Simulation summary

Within transition-state theory on HSE06-D3(BJ)//r²SCAN+rVV10, the reaction Si2H6(g) → Si2H5* + H* (dissociative adsorption; Si2H5 goes to the Si rest atom and H to the Si adatom) at an adatom and the nearest rest atom (bare Si and bare Si) on unpassivated Si(111)-2×2 surface with silicon adatoms (1.54 nm² cell) (remark: r2SCAN+rVV10 missed its lab check on barriers; a lower path may exist) is found to have a common logarithm of the barrier-crossing frequency per free site, in s⁻¹, from the gas at 1 Torr and 400 °C of 1.3, a common logarithm of the barrier-crossing frequency per free site, in s⁻¹, from the gas at 1 Torr and 600 °C of 1.5, a common logarithm of the barrier-crossing frequency per free site, in s⁻¹, from the gas at 1 Torr and 800 °C of 1.7, a common logarithm of the barrier-crossing frequency per free site, in s⁻¹, from the gas at 1 Torr and 1000 °C of 1.9, a log10 of the rate constant in s⁻¹ from the adsorbed state at 400 °C of 7.6 and a log10 of the rate constant in s⁻¹ from the adsorbed state at 600 °C of 8.6. Within transition-state theory on ωB97M-V//r²SCAN+rVV10, the reaction O-Hf(NEtMe)3* + HCOOH → O-Hf(NEtMe)2(O2CH)* + HNEtMe (co-reactant's ligand exchange; following O-H* + Hf(NEtMe)4 → O-Hf(NEtMe)3* + HNEtMe; the grafted Hf is bonded to one O and one OH of the surface) on α-cristobalite SiO2(101) with 4.9 single silanols per nm² (1.63 nm² cell) (remark: r2SCAN+rVV10 missed its lab check on barriers; a higher saddle may lie on the way; a lower path may exist; the saddle may be that of another motion) is found to have a common logarithm of the barrier-crossing frequency per free site, in s⁻¹, from the gas at 1 Torr and 100 °C of 2.0, a common logarithm of the barrier-crossing frequency per free site, in s⁻¹, from the gas at 1 Torr and 200 °C of 1.7, a common logarithm of the barrier-crossing frequency per free site, in s⁻¹, from the gas at 1 Torr and 300 °C of 1.5, a common logarithm of the barrier-crossing frequency per free site, in s⁻¹, from the gas at 1 Torr and 400 °C of 1.3, a log10 of the rate constant in s⁻¹ from the adsorbed state at 100 °C of 5.0 and a log10 of the rate constant in s⁻¹ from the adsorbed state at 200 °C of 6.5.